DFT results

| Formula | Case | Theory | Remark | Spin-up minus spin-down s-electron count in the atomic PAW sphere [electrons] | p component of the local spin magnetization in the PAW sphere [electrons] | Spin-up minus spin-down d occupation in the atom's PAW sphere [electrons] |
|---|---|---|---|---|---|---|
| low-density a-InGaZnO4 model with ρ = 4.75 g·cm⁻³ | In atom (neighbours O at 2.05, 2.09, 2.09 and 2.15 Å; H at 1.85 Å; nearest metal Ga at 2.91 Å; 1.85 Å from the defect) at interstitial H (charge 0; as H on metal; nearest metals In at 1.8 Å, Ga at 3.0 Å, Ga at 3.6 Å, Zn at 3.6 Å and Zn at 4.3 Å) | LAK on r2SCAN geometries | a learned potential made the glass; the structure isn't a minimum in HSE06; this form is never the stable one in HSE06 | -0.031 | -0.013 | 0.049 |